According to r²SCAN+rVV10, BiNaTe₂ (R3̄m) has a field gradient Vzz (Na) of -0.095 ×10²¹ V/m², a field gradient's asymmetry (Na) of 0.00, a quadrupole coupling size (Na) of 0.238 MHz, a highest NQR line (Na) of 0.119 MHz, a field gradient Vzz (Bi) of 2.83 ×10²¹ V/m² and a field gradient's asymmetry (Bi) of 0.00.

According to r²SCAN+rVV10, RuHBr₄ (C2/c) has a field gradient Vzz (Ru) of -17.3 ×10²¹ V/m², a field gradient's asymmetry (Ru) of 0.04, a quadrupole coupling size (Ru) of 192 MHz, a highest NQR line (Ru) of 57.6 MHz, a field gradient Vzz (H) of 0.44 ×10²¹ V/m² and a field gradient's asymmetry (H) of 0.04.

At the r²SCAN+U level, SrFePuO6 (P-31c) shows a field gradient Vzz (O) of 4.56 ×10²¹ V/m², a field gradient's asymmetry (O) of 0.76, a quadrupole coupling size (O) of 2.83 MHz and a highest NQR line (O) of 0.777 MHz.

At the r2SCAN level, KS₂AtO₈ (C2/m) shows a field gradient Vzz (K) of -2.21 ×10²¹ V/m², a field gradient's asymmetry (K) of 0.00, a quadrupole coupling size (K) of 3.22 MHz, a highest NQR line (K) of 1.61 MHz, a field gradient Vzz (S) of -5.41 ×10²¹ V/m² and a field gradient's asymmetry (S) of 0.42.

At the r2SCAN level, Zn₂Rh₃Ru (P4/mmm) shows a field gradient Vzz (Ru) of -3.91 ×10²¹ V/m², a field gradient's asymmetry (Ru) of 0.00, a quadrupole coupling size (Ru) of 43.5 MHz, a highest NQR line (Ru) of 13.0 MHz, a field gradient Vzz (Zn) of -1.02 ×10²¹ V/m² and a field gradient's asymmetry (Zn) of 0.00.

At the r2SCAN level, AlZnF₆ (R3̄) shows a field gradient Vzz (Zn) of -0.09 ×10²¹ V/m², a field gradient's asymmetry (Zn) of 0.00, a quadrupole coupling size (Zn) of 0.275 MHz, a highest NQR line (Zn) of 0.082 MHz, a field gradient Vzz (Al) of -0.05 ×10²¹ V/m² and a field gradient's asymmetry (Al) of 0.00.

At the r2SCAN level, La3Pd2Ag3 (Cmcm) shows a field gradient Vzz (Pd) of -11.1 ×10²¹ V/m², a field gradient's asymmetry (Pd) of 0.88, a quadrupole coupling size (Pd) of 177 MHz and a highest NQR line (Pd) of 47.8 MHz.

According to r2SCAN, Cu₂Sc (I4/mmm) has a field gradient Vzz (Sc) of 0.50 ×10²¹ V/m², a field gradient's asymmetry (Sc) of 0.00, a quadrupole coupling size (Sc) of 2.65 MHz, a highest NQR line (Sc) of 0.567 MHz, a field gradient Vzz (Cu) of -1.07 ×10²¹ V/m² and a field gradient's asymmetry (Cu) of 0.00.

According to r2SCAN, ZnNi₂MnN (P4/mmm) has a field gradient Vzz (Mn) of -12.0 ×10²¹ V/m², a field gradient's asymmetry (Mn) of 0.00, a quadrupole coupling size (Mn) of 95.8 MHz, a highest NQR line (Mn) of 28.7 MHz, a field gradient Vzz (Ni) of 0.93 ×10²¹ V/m² and a field gradient's asymmetry (Ni) of 0.24.

At the r2SCAN level, InMg₄Sr₅ (P4/mmm) shows a field gradient Vzz (In) of -4.73 ×10²¹ V/m², a field gradient's asymmetry (In) of 0.00, a quadrupole coupling size (In) of 88.2 MHz and a highest NQR line (In) of 14.7 MHz.

According to r2SCAN, ZnCu₂SiSeS₃ (Cm) has a field gradient Vzz (Cu) of -1.94 ×10²¹ V/m², a field gradient's asymmetry (Cu) of 0.98, a quadrupole coupling size (Cu) of 10.3 MHz, a highest NQR line (Cu) of 5.93 MHz, a field gradient Vzz (Zn) of 3.11 ×10²¹ V/m² and a field gradient's asymmetry (Zn) of 0.06.

At the r²SCAN+rVV10 level, C18H18Cl2N2 (P21/c) shows a field gradient Vzz (N) of -9.11 ×10²¹ V/m², a field gradient's asymmetry (N) of 0.18, a quadrupole coupling size (N) of 4.50 MHz, a highest NQR line (N) of 3.58 MHz, a field gradient Vzz (Cl) of 34.0 ×10²¹ V/m² and a field gradient's asymmetry (Cl) of 0.14.